Simulation summary

Within r²SCAN, for the best-conducting or the mean polarisation, In2 Li16 S7 (I4/mmm) (wavelength: 633, thickness: 10) is found to have a lowest plasmon energy ħω_p (highest-conductivity or averaged polarization) of 1.30 eV.

Within r2SCAN, Ag1 Ga1 S4 Sn1 (I-4) is found to have a V/N of 24 Å³ per atom.